formula; system; theory; remark; quadrupole coupling C_Q of ⁶⁷Zn [MHz]
amorphous InGaZnO4 of low density (5.53 g/cm³); Zn atom (bonded to 4 O at 1.86 to 2.06 Å), defect-free, quenched sample 3; LAK on r2SCAN geometries; "such values missed their lab check; a learned potential made the glass"; -28.2